First-principles data

Calculations on TiNbFe₃Pt₃ intermetallic in Pmmm (superlattice with 2/2 periodicity) with v2-sregTM (remark: doubtful) yield a net magnetic moment μ of 0.59 Bohr magnetons per atom.
With WC, we obtain for matlockite-type BaFI in P4/nmm (remark: doubtful: it includes the strain energy of another functional's geometry) a heat of formation of -2.99 eV atom⁻¹.
Calculations on FeIr₄ZnGa₂ intermetallic in P4/mmm with vdW-DF2 (remark: doubtful: it includes the strain energy of another functional's geometry) yield a heat of formation of -0.06 eV atom⁻¹.
Calculations on NbFe₂Pt intermetallic in P4/mmm with DFT (PBEsol) yield an electronic density of states near the Fermi level (within about 0.4 eV) of 0.893 states/eV per atom, a spin polarization near EF of -50.91 %, a maximum atom-resolved spin moment of 1.644 μB and an atomic orbital magnetic moment (most magnetic element) of 0.044 μB.
With rMS-RPBEl, we obtain for RbZnAs in P63/mmc an average volume per atom of 29.8 Å3/atom.
With DFT (r2SCAN), we obtain for Ga2S2Te in I41md a heat of formation of -0.70 eV atom⁻¹.
With DFT (r2SCAN), we obtain for GeSeS in Pmmn (superlattice with 4/4 periodicity) an electron effective mass of 0.21 m0.
With DFT (PBEsol), we obtain for Zr₆SnPb intermetallic in P6̄m2 (superlattice with 1/1 periodicity) an average volume per atom of 21.8 Å3/atom.